First-principles data

Formula  Symmetry  Case  Method  Remark  Result
Na3CuNb2Sb2O12  P-1  (001) surface  the study of adsorption in HSE06 (starting from r2SCAN's structures)  -  E_ads of CO (HSE06) -0.96 eV; E_ads of H₂O (HSE06) -0.38 eV; CO adsorption energy minus H₂O adsorption energy with the HSE06 hybrid functional -0.58 eV
NdPrF₆  Pmc2₁, orthorhombic  -  r2SCAN  -  crystal density 6.09 g cm⁻³; decomposition energy (negative if stable) 4 meV per atom
SnCuY₃S₇(112̄2) surface  P6₃, hexagonal  -  r2SCAN  may be polar  surface energy 0.7 J/m2
PtSbAs(111) surface  Pbca, orthorhombic  -  r2SCAN+rVV10  -  surface energy 1.4 J/m2